Computed values

With DFT (PBE), we obtain for cubic Ag (silver) (Fm-3m, No. 225) a density of states within about 0.2 eV of the Fermi level of 0.259 states/eV per atom and a mean Fermi velocity of 14.42 10⁵ m/s. With revPBE, we obtain for LiNbO3-type lithium tantalate(11-20) surface (10.2 Å film) (remark: doubtful: it includes the strain energy of another functional's geometry) a surface energy of 1.02 J/m². With DFT (PBEsol), we obtain for FeSi-type RuGe(001) surface (9.7 Å film) a work function of 4.66 eV. Calculations on a substitutional I impurity at the Br site in rhombohedral ordered LiCl0.6Br0.4 (R-3m, No. 166) (1 in 8) with HSEsol yield a calculated widest gap near the Fermi level of 5.749 eV and a calculated gap between filled and empty levels of 5.749 eV. With HSE06@PBE, we obtain for the (010) surface of GeSi2N4 (P21/m) (7.4 Å film) a calculated smallest direct gap of 2.247 eV. Calculations on neutral As on the Se site in rhombohedral Tl3AsSe3 (thallium arsenic selenide) (R3m, No. 160) (28-atom cell, from the pure elements) with MACE-MPA-0 (machine-learned potential) yield a defect formation energy of 1.23 eV. Calculations on a 2D slab of Fe2AsCl with DFT (PBE) (remark: doubtful) yield a work function of 5.23 eV. Calculations on a neutral N interstitial in ZrN (I4/mmm) (under -0.75% of biaxial strain in the (001) plane, 32-atom cell) with DFT (PBE) yield a density of states within about 0.4 eV of the Fermi level of 0.315 states/eV per atom.